DFT results

| Formula | Symmetry | Case | Functional | Remark | Result |
|---|---|---|---|---|---|
| SiI2 adsorbed on Co/Si-terminated CoSi(100) precovered with 7.7 O per nm² | - | 1.17 nm² cell | r²SCAN+rVV10//rev-vdW-DF2 | the same calculation in rev-vdW-DF2 missed its lab check on clean surfaces; the surface itself rearranges; the energy of spin polarization is rev-vdW-DF2's; the layer rearranges into a higher form than its reference, and a lower one may exist; the layer has a lower arrangement that the search missed; the slab's lower magnetic state isn't used | binding energy to the surface (negative if bound) -3.62 eV |
| cubic Ge | Fd-3m | Sn_Ge at the perfect screw dislocation, Burgers vector 1/2⟨110⟩, line along ⟨110⟩, core structure: glide set, reconstructed with a double period, one defect per 16.1 Å of line | DFT (r2SCAN) | - | distance between tin and its closest atom in the bulk, charge 0 2.59 Å; Löwdin partial charge of Sn in the bulk for the 0 charge state 0.26 e; ΔV_rel (bulk, q = 0) 11.0 Å^3 |
| first transition state in the aqueous cleavage of the Si-N bond of Si(NHSiH3)2F-NHSiH3 (a cluster model of silicon nitride) by two HF | - | 3 further explicit waters, etchant at 1 mol/L, its parts already together, associative path; at this point: Si-F forms | ωB97M-V/SMD//B3LYP-D4 | - | Si-N WBO (bond to leaving group) 0.85; IAO charge on the central Si atom 1.87 e; IAO-derived partial atomic charge on the N being displaced -1.19 e; Wiberg index of the developing Si···F bond 0.06 |
| CH3C(C)O(ads) → CH3CO(ads) + C(ads) on Co(0001) | - | - | rev-vdW-DF2 | not checked against measurements | reaction energy with each species adsorbed separately 0.34 eV |
| a-In-Ga-O (cation ratio In:Ga = 1:2) | - | In atom (neighbours O at 2.11, 2.16, 2.19, 2.19, 2.20 and 2.27 Å; nearest metal Ga at 3.12 Å; 2.08 Å from the defect) at an O vacancy (charge +2; the missing O was bonded to 2 In and 2 Ga; nearest metals In at 2.1 Å, Ga at 2.4 Å, Ga at 2.5 Å, In at 2.5 Å and Ga at 3.6 Å) | LAK ΔSCF on r²SCAN geometries | not checked against measurements; a learned potential made the glass; without the cell's charged background, about 0.2 eV higher per unit of positive charge | In 3d BE shift vs. mean In BE of the defect-free film -0.06 eV |
| Σ83 (735)[11-2] symmetric tilt grain boundary in diamond-cubic Si | - | - | DFT (r2SCAN) | not checked against measurements | grain boundary energy 0.866 J/m2; volume expansion per unit grain boundary area 0.19 Å |
| gas-phase reaction W2O4Cl4 → 2 WO2Cl2 | - | - | RPBE//PBE0-D3(BJ) | not checked against measurements | 298 K dissociation enthalpy -8.0 kJ mol⁻¹ |
| O on N's site in a stack of amorphous HfO2 between TiN(001) electrodes | - | in the electrode's outer plane at interface 1, at a site bonded to 5 Ti, 8.6×10¹³ per cm² | DFT-PBEsol | one site in one model; not checked against measurements | E_f at the electrode's EF (O2 and N2 molecule references) -2.30 eV |
| Si2N2O/Si(001) | - | Si dangling bond (backed by three Si, a centre of the Pb family) near the interface, located in Si, interface 1 at a distance of 0.9 Å | hybrid DFT (HSE06) | one site in one model; this method failed its lab check | defect level (+1/0) above EV of silicon 0.13 eV; trap depth below the Si conduction band, +1/0 transition 1.00 eV; thermodynamic charge-state transition energy (+1/0) measured from the valence band top of amorphous Si2N2O 1.63 eV; conduction band minimum of amorphous Si2N2O minus the (+1/0) charge transition level 3.38 eV; defect level (0/-1) above EV of silicon 1.10 eV; trap depth below the Si conduction band, 0/-1 transition 0.02 eV |
| the gas-phase ligand exchange Al(CH3CH(CH3)O)(CH3)2 + SiH2Cl2 → Al(CH3CH(CH3)O)(CH3)Cl + SiH2ClCH3 | - | - | transition-state theory with Eckart tunneling on r²SCAN-D4//ωB97X-D3(BJ) | not checked against measurements | log₁₀ of the rate coefficient in cm³ molecule⁻¹ s⁻¹ at 100 °C in the high-pressure limit -25.3; log₁₀ of the rate coefficient in cm³ molecule⁻¹ s⁻¹ at 200 °C in the high-pressure limit -23.4; log₁₀ of the rate coefficient in cm³ molecule⁻¹ s⁻¹ at 300 °C in the high-pressure limit -22.1; log₁₀ of the rate coefficient in cm³ molecule⁻¹ s⁻¹ at 400 °C in the high-pressure limit -21.2 |
| polar dissociation of an isolated GeI2 molecule to GeI⁺ and I⁻ by electron impact | - | - | r²SCAN-D4//ωB97X-D3(BJ) | not checked against measurements | thermochemical reaction threshold ΔE(0 K) 7.02 eV |
| Cu-site Si at the symmetric tilt grain boundary with (112) boundary plane and [1-10] tilt axis in θ-CuAl2 | - | Γ = 1/0.83 atoms/nm² | DFT-PBEsol | not checked against measurements; the fracture surfaces are metastable | change in ideal work of separation per segregant atom, Rice-Wang thermodynamic model, segregant remaining at its as-fractured site (negative if embrittling) -0.34 eV |